Relaxed structures from a DFT study of a Si vacancy near the interface of SiO2 on the polar faces of 4H-SiC (model 3)

They can include metastable forms and reference structures, such as a clean host or a free molecule. Learned potentials proposed many of the starting structures, and made any amorphous part.

A periodic cell (C182H16O124Si237, charge -3, net moment 1 μB), relaxed in HSE06:
559
Lattice="10.6704 11.089 0 -11.524 11.089 0 -0.2774 0.1456 26.3739" pbc="T T T"
C 4.112 4.493 0.623
C 3.268 7.482 0.596
C 3.688 15.586 0.612
C 2.84 18.578 0.595
C -0.972 3.012 0.744
C -5.594 9.649 0.689
C 5.504 9.642 0.69
C -3.497 11.882 0.685
C 7.599 11.876 0.687
C -6.5 12.617 0.719
C 4.596 12.615 0.711
C -1.403 14.105 0.747
C -4.398 14.854 0.697
C 6.704 14.855 0.685
C 0.031 0.054 0.761
C 1.953 2.184 0.766
C 1.146 5.22 0.757
C -1.807 5.969 0.803
C -4.791 6.712 0.769
C 6.305 6.707 0.778
C 0.328 8.174 0.803
C -2.589 8.981 0.825
C 8.507 8.978 0.83
C -8.692 10.413 0.84
C 2.405 10.412 0.839
C -0.397 11.145 0.76
C 1.523 13.274 0.757
C 0.72 16.311 0.756
C -2.235 17.056 0.805
C -0.099 19.262 0.803
Si -2.252 4.244 1.338
Si 2.857 5.738 1.286
Si -6.091 7.945 1.315
Si 5.007 7.937 1.322
Si -6.918 10.889 1.302
Si 4.18 10.884 1.296
Si -1.761 12.36 1.304
Si 9.34 12.353 1.296
Si -4.794 13.119 1.343
Si 6.303 13.116 1.325
Si -7.814 13.84 1.269
Si 3.279 13.84 1.251
Si -5.682 16.07 1.337
Si 5.416 16.074 1.316
Si 2.429 16.832 1.279
Si 0.722 3.498 1.359
Si -0.11 6.457 1.385
Si -3.073 7.207 1.364
Si 2.024 8.659 1.387
Si -0.873 9.448 1.426
Si -3.925 10.186 1.383
Si 7.17 10.179 1.386
Si 0.291 14.588 1.357
Si -2.684 15.333 1.354
Si -0.54 17.545 1.387
Si -3.502 18.289 1.374
Si 1.594 19.751 1.39
Si -1.3 20.533 1.428
Si -9.902 11.634 1.639
Si 1.192 11.636 1.635
C 0.743 3.498 3.241
C -2.248 4.236 3.224
C 2.878 5.73 3.183
C -3.086 7.216 3.239
C -6.094 7.942 3.202
C 5.004 7.942 3.204
C -3.934 10.162 3.242
C 7.161 10.161 3.249
C -6.936 10.888 3.202
C 4.163 10.888 3.203
C -1.802 12.368 3.214
C 9.298 12.364 3.209
C -4.801 13.111 3.216
C 6.296 13.111 3.206
C -7.804 13.851 3.182
C 3.291 13.851 3.17
C 0.316 14.587 3.236
C -2.677 15.326 3.233
C -5.672 16.068 3.212
C 5.427 16.069 3.198
C 2.453 16.821 3.181
C -3.514 18.301 3.247
C -0.103 6.46 3.26
C 2.036 8.666 3.265
C -0.925 9.427 3.292
C -0.53 17.549 3.258
C 1.608 19.755 3.267
C -1.352 20.514 3.295
C -9.914 11.631 3.422
C 1.182 11.633 3.419
Si 2.458 4.002 3.847
Si -3.526 5.476 3.846
Si 8.009 13.597 3.846
Si 5.004 14.345 3.827
Si 2.023 15.091 3.84
Si 4.15 17.307 3.839
Si 0.309 1.793 3.92
Si -0.535 4.737 3.872
Si 4.579 6.214 3.856
Si 1.609 6.943 3.884
Si -1.376 7.698 3.891
Si -4.379 8.436 3.859
Si 6.717 8.426 3.867
Si -7.359 9.172 3.873
Si 3.739 9.166 3.874
Si 8.875 10.649 3.886
Si -2.225 10.657 3.89
Si -5.228 11.388 3.869
Si 5.869 11.384 3.857
Si -8.18 12.139 3.905
Si 2.912 12.138 3.895
Si -0.125 12.885 3.924
Si -3.095 13.604 3.883
Si -6.086 14.346 3.866
Si -0.968 15.825 3.886
Si -3.956 16.556 3.884
Si 1.175 18.033 3.883
Si -1.805 18.78 3.899
Si 0.763 9.887 3.957
Si 0.336 20.974 3.959
C 2.459 4.002 5.738
C -3.522 5.473 5.735
C 4.58 6.219 5.723
C -4.379 8.425 5.743
C 6.717 8.427 5.748
C -5.227 11.378 5.732
C 5.871 11.383 5.743
C 8.009 13.599 5.737
C -6.081 14.345 5.744
C 5.015 14.344 5.72
C 2.035 15.09 5.733
C 4.158 17.305 5.728
C 0.318 1.788 5.791
C -0.528 4.74 5.758
C 1.605 6.953 5.766
C -1.382 7.696 5.773
C -7.362 9.172 5.757
C 3.735 9.177 5.758
C 0.757 9.902 5.822
C -2.232 10.648 5.77
C 8.866 10.646 5.769
C -8.197 12.134 5.778
C 2.9 12.137 5.774
C -0.109 12.878 5.792
C -3.094 13.603 5.76
C -0.955 15.828 5.751
C -3.952 16.56 5.76
C 1.182 18.04 5.765
C -1.807 18.783 5.777
C 0.331 20.989 5.824
Si 5.436 16.073 6.35
Si 0.763 3.515 6.392
Si -2.234 4.242 6.36
Si 2.895 5.724 6.39
Si -0.097 6.468 6.394
Si -3.094 7.201 6.371
Si -6.086 7.939 6.373
Si 5.009 7.926 6.386
Si 2.039 8.669 6.415
Si -0.961 9.421 6.418
Si 7.153 10.14 6.377
Si -3.95 10.156 6.384
Si -6.918 10.897 6.397
Si 4.167 10.893 6.388
Si -9.908 11.642 6.413
Si 1.177 11.647 6.411
Si -1.825 12.385 6.404
Si 9.287 12.37 6.388
Si 6.295 13.109 6.352
Si -7.769 13.867 6.388
Si 3.311 13.865 6.372
Si 0.319 14.609 6.4
Si 2.455 16.81 6.378
Si -0.529 17.542 6.405
Si -3.523 18.272 6.389
Si 1.613 19.756 6.417
Si -1.383 20.496 6.421
Si -4.8 13.121 6.45
Si -2.679 15.327 6.464
Si -5.653 16.063 6.452
C -2.226 4.242 8.237
C -3.084 7.187 8.249
C -4.839 12.963 8.233
C 6.299 13.107 8.231
C 3.321 13.862 8.249
C 5.437 16.072 8.233
C -5.769 16.172 8.238
C 0.756 3.512 8.275
C 2.844 5.726 8.27
C -0.105 6.476 8.278
C -6.089 7.93 8.257
C 5.005 7.969 8.264
C 2.034 8.676 8.298
C -0.95 9.416 8.303
C -3.924 10.105 8.261
C 7.157 10.144 8.258
C -6.963 10.872 8.268
C 4.161 10.906 8.265
C -9.923 11.643 8.3
C 1.182 11.641 8.299
C -1.805 12.366 8.261
C 9.29 12.368 8.258
C -7.795 13.86 8.252
C 0.369 14.587 8.279
C -2.519 15.374 8.25
C 2.459 16.814 8.264
C -0.501 17.59 8.284
C -3.51 18.293 8.254
C 1.606 19.764 8.3
C -1.38 20.511 8.305
Si -3.94 3.752 8.829
Si -3.548 11.892 8.837
Si -6.48 12.631 8.846
Si -5.23 17.76 8.845
Si 2.056 2.286 8.91
Si -0.947 2.999 8.869
Si 4.188 4.505 8.862
Si 1.173 5.243 8.905
Si -1.802 5.975 8.874
Si -4.791 6.714 8.859
Si 3.314 7.431 8.909
Si 0.329 8.197 8.939
Si -2.655 8.906 8.911
Si -5.65 9.667 8.87
Si 5.44 9.663 8.877
Si -8.639 10.397 8.909
Si 2.457 10.402 8.911
Si 10.565 11.144 8.926
Si -0.546 11.157 8.921
Si 7.585 11.867 8.857
Si 4.58 12.629 8.866
Si 1.622 13.373 8.911
Si -1.403 14.123 8.855
Si 3.724 15.579 8.88
Si 0.743 16.325 8.899
Si -2.229 17.025 8.86
Si 2.877 18.529 8.914
Si -0.094 19.283 8.938
Si -3.084 19.987 8.912
C -0.949 2.992 10.748
C -3.935 3.756 10.692
C -4.78 6.715 10.737
C -3.509 11.841 10.719
C 7.578 11.86 10.728
C -6.543 12.616 10.74
C -1.355 14.073 10.744
C -5.206 17.824 10.732
C -0.114 0.067 10.837
C 4.129 4.492 10.768
C 1.169 5.243 10.807
C -1.78 5.981 10.759
C 3.299 7.434 10.825
C -2.638 8.896 10.827
C -5.654 9.649 10.76
C 5.443 9.659 10.765
C -8.646 10.404 10.807
C 2.458 10.406 10.807
C -0.535 11.151 10.834
C 4.571 12.627 10.75
C -9.482 13.378 10.82
C 1.629 13.376 10.823
C -4.353 14.849 10.811
C 3.719 15.58 10.774
C 0.752 16.332 10.805
C -2.192 17.089 10.755
C 2.872 18.523 10.826
C -3.067 19.999 10.827
C 0.338 8.209 10.86
C -0.086 19.305 10.862
Si -4.798 13.113 11.191
Si -2.637 15.339 11.235
Si -5.648 16.077 11.224
Si -2.214 4.247 11.296
Si -5.224 4.988 11.289
Si 6.297 13.11 11.268
Si 0.743 3.517 11.396
Si -0.086 6.479 11.45
Si -3.073 7.159 11.421
Si -6.074 7.926 11.372
Si 5.03 7.917 11.368
Si -3.938 10.144 11.362
Si 7.156 10.136 11.371
Si -6.925 10.9 11.368
Si 4.174 10.893 11.379
Si 1.18 11.649 11.424
Si -9.915 11.651 11.424
Si -1.86 12.387 11.397
Si 9.241 12.382 11.415
Si -7.755 13.871 11.437
Si 0.31 14.603 11.392
Si -0.518 17.57 11.443
Si -3.501 18.241 11.406
Si 2.876 5.698 11.452
Si -9.049 8.701 11.48
Si 2.055 8.694 11.478
Si -0.947 9.44 11.498
Si 3.335 13.87 11.456
Si 2.44 16.794 11.459
Si -1.375 20.526 11.499
C -4.806 13.085 13.037
C -2.186 4.26 13.12
C -5.239 4.993 13.106
C 6.292 13.09 13.079
C -2.601 15.353 13.093
C -5.671 16.087 13.073
C -3.954 10.111 13.245
C 0.711 3.525 13.281
C -3.068 7.109 13.35
C -6.066 7.886 13.25
C 5.029 7.889 13.25
C 7.143 10.115 13.25
C -6.905 10.886 13.261
C 4.193 10.89 13.268
C -9.915 11.685 13.312
C 1.182 11.685 13.312
C -1.911 12.396 13.334
C 9.185 12.397 13.344
C 0.29 14.615 13.281
C -3.494 18.2 13.341
C 2.863 5.684 13.425
C -0.061 6.496 13.373
C -9.012 8.728 13.423
C 2.084 8.729 13.422
C -7.726 13.877 13.431
C 3.374 13.878 13.441
C 2.44 16.772 13.426
C -0.483 17.585 13.372
C -0.941 9.467 13.466
C -1.367 20.555 13.467
Si -5.194 11.437 13.733
Si 0.243 1.802 13.823
Si -2.813 2.661 13.838
Si 4.641 6.138 13.827
Si 6.745 8.35 13.815
Si -4.353 8.36 13.818
Si 5.902 11.426 13.755
Si -0.191 12.894 13.818
Si -3.244 13.755 13.8
Si -5.866 14.397 13.828
Si -3.986 16.352 13.822
Si 4.207 17.236 13.84
Si -0.578 4.769 13.869
Si -3.559 5.271 13.856
Si -7.237 9.17 13.942
Si 3.861 9.163 13.945
Si -8.155 12.123 13.895
Si 2.935 12.12 13.902
Si 5.224 14.396 13.866
Si -1.011 15.857 13.86
Si 2.398 3.92 14.015
Si 1.653 7.001 14.018
Si -1.382 7.692 13.995
Si -10.289 10 14.05
Si 0.808 10.001 14.049
Si -2.319 10.673 13.971
Si 8.781 10.664 13.978
Si 1.963 15.01 14.021
Si 1.221 18.092 14.019
Si -1.811 18.774 13.991
C -3.932 3.737 15.082
C -4.361 14.822 15.05
O 0.092 1.875 15.438
O -4.382 8.252 15.447
O 6.717 8.26 15.445
O -5.074 11.65 15.358
O 6.03 11.652 15.375
O -0.328 12.961 15.436
O -0.875 4.846 15.509
O -6.242 5.943 15.457
O 4.853 5.944 15.451
H -1.403 7.659 15.479
O -8.1 11.94 15.525
O 2.996 11.941 15.53
O -1.293 15.938 15.507
H -1.828 18.749 15.475
O -6.864 9.138 15.581
O 4.233 9.143 15.584
O -2.636 10.685 15.614
O 8.464 10.681 15.619
O 2.051 3.646 15.658
O 1.759 7.199 15.666
O -10.083 10.253 15.703
O 1.014 10.253 15.702
O 1.631 14.733 15.663
O 1.339 18.285 15.667
H -4.358 14.813 16.135
H -3.929 3.731 16.166
Si -3.989 11.106 16.414
Si 7.115 11.095 16.429
Si 1.019 2.657 16.492
Si -5.537 8.746 16.461
Si 5.56 8.74 16.462
Si 0.59 13.746 16.493
Si -9.126 11.269 16.569
Si 1.966 11.269 16.573
Si 4.719 6.047 17.038
Si 4.291 17.144 17.047
Si -0.568 4.891 17.087
Si -0.995 15.981 17.084
Si 1.869 6.763 17.214
O -4.792 9.953 17.249
Si 1.441 17.853 17.215
O 6.305 9.945 17.257
O -9.818 12.547 17.318
O 1.277 12.548 17.321
O -3.624 12.284 17.445
O 0.012 3.436 17.495
O 0.603 5.874 17.514
O 3.188 5.893 17.48
O -5.864 7.534 17.485
O 5.233 7.526 17.482
O 7.49 12.27 17.46
O -0.414 14.526 17.496
O 0.177 16.962 17.518
O 2.762 16.984 17.485
O -8.38 10.549 17.801
O 2.711 10.548 17.804
O -6.018 15.944 17.778
O 5.079 15.95 17.779
O -1.756 5.496 18.022
O -2.178 16.583 18.026
O 1.832 7.855 18.413
O 1.407 18.948 18.411
Si -3.921 12.744 18.937
Si 7.181 12.746 18.945
O -4.479 14.259 18.998
O 6.61 14.256 18.983
Si -5.787 15.192 19.181
Si 5.305 15.188 19.178
Si -1.459 6.274 19.437
O -0.575 7.65 19.434
Si -8.507 10.541 19.409
Si 2.582 10.541 19.412
Si -1.885 17.368 19.437
O -0.999 18.744 19.43
O -7.042 14.27 19.628
O 4.049 14.264 19.618
Si 0.927 8.219 19.715
O -4.999 11.772 19.672
O 6.107 11.77 19.68
Si 0.501 19.313 19.712
O -9.925 9.835 19.832
O 1.167 9.83 19.836
O -2.528 12.657 19.762
O 8.568 12.69 19.78
O -7.256 9.624 19.908
O 3.835 9.631 19.913
O -2.91 6.69 19.996
O -3.338 17.795 19.984
O -8.448 12.034 20.055
O 2.636 12.035 20.057
O -5.094 5.213 20.314
O -5.516 16.314 20.31
O -0.681 5.181 20.363
O -1.117 16.286 20.381
O -5.212 7.863 20.512
O 5.884 7.876 20.499
Si 3.422 13.277 20.748
Si -4.312 6.548 20.773
Si -7.668 13.276 20.753
Si -4.737 17.652 20.763
Si -6.312 8.937 21.026
Si 4.782 8.94 21.026
O 1.379 7.629 21.167
O 0.95 18.725 21.165
Si -5.241 11.694 21.282
Si 5.854 11.696 21.288
Si -2.459 12.744 21.367
Si 8.626 12.776 21.386
O -5.502 10.162 21.729
O 5.589 10.165 21.735
O -6.493 12.632 21.663
O 4.598 12.633 21.658
O -8.591 14.146 21.747
O 2.506 14.156 21.74
O -1.666 3.182 21.816
Si -0.733 4.493 21.82
O -2.056 14.232 21.787
Si -1.163 15.565 21.823
O -7.274 8.141 22.037
O 3.825 8.132 22.033
O -1.413 11.7 22.002
O 9.685 11.744 22.018
O -3.918 12.33 21.959
O 7.17 12.34 21.971
O 2.8 5.702 22.094
O 2.373 16.802 22.096
O -3.976 6.356 22.347
Si 2.484 7.28 22.301
O -4.399 17.474 22.337
Si 2.053 18.38 22.301
O 0.706 4.142 22.43
O 0.283 15.242 22.435
Si 2.307 4.256 22.626
Si 1.883 15.354 22.623
O -1.447 5.549 22.79
O -1.908 16.571 22.817
O -2.321 9.602 23.28
O 8.748 9.648 23.285
Si -2.847 5.972 23.429
Si -3.287 17.08 23.433
Si -1.598 11.041 23.461
Si 9.494 11.073 23.471
O 2.038 7.598 23.858
O 1.603 18.704 23.857
O -11.231 11.057 24.133
O -0.13 11.051 24.128
O 2.704 4.186 24.205
O 2.294 15.279 24.199
O -2.468 7.253 24.311
O -2.839 18.372 24.269
Si -3.036 8.73 24.443
Si -3.454 19.826 24.441
O -3.326 4.871 24.476
O 6.467 8.611 24.541
O -4.642 8.653 24.528
O -2.522 11.888 24.461
O 8.583 11.934 24.475
O -3.834 16.048 24.513
O -6.27 15.171 24.638
O 4.853 15.241 24.619
O -7.129 9.113 24.696
O 3.98 9.088 24.695
O -5.16 11.13 24.691
O 5.965 11.084 24.682
O -4.34 13.542 24.677
O 6.671 13.501 24.683
O 4.074 6.383 24.769
O 3.637 17.497 24.766
Si 3.907 4.803 25.136
Si -7.928 7.74 25.068
Si 3.179 7.716 25.069
Si 3.487 15.917 25.125
Si -5.715 9.692 25.216
Si 5.394 9.658 25.219
Si -3.94 12.092 25.215
Si 7.151 12.076 25.217
Si -4.783 14.967 25.229
Si 6.324 14.959 25.212
Si -10.707 11.49 25.592
Si 0.388 11.489 25.588
O 1.364 1.969 25.736
O 0.933 13.058 25.728
O -2.542 9.401 25.812
O 8.549 9.409 25.816
O -9.362 10.554 25.804
O 1.737 10.557 25.804
H -1.214 3.181 26.022
H 0.813 5.357 26.034
H -5.048 6.86 26.049
H 4.327 12.743 25.987
H -6.771 12.751 25.996
H -1.651 14.273 26.024
H 0.386 16.449 26.032
H -2.051 6.131 26.088
H 6.05 6.847 26.059
H 0.048 8.332 26.081
H -2.485 17.215 26.091
H -0.379 19.422 26.081
